DFT results

formula	case	method	remark	result
gaseous MnBr(CO)	name: bromo(carbonyl)manganese	r²SCAN-D4//ωB97X-D3(BJ)	not checked against measurements	vertical ionization potential 7.75 eV; IE_ad 7.43 eV; E(neutral) − E(anion) with both at the neutral equilibrium geometry 1.19 eV
gaseous BCl3(SMe2)	name: trichloro(dimethyl sulfide)boron	r²SCAN-D4//ωB97X-D3(BJ)	not checked against measurements	vertical ionization potential 9.69 eV; adiabatic ionisation potential (AIP) for forming the cation as weakly bound fragments 8.67 eV; adiabatic electron affinity (anion is a weakly bound complex of fragments) 0.93 eV; vertical detachment energy of the anion (weakly bound fragments) 4.16 eV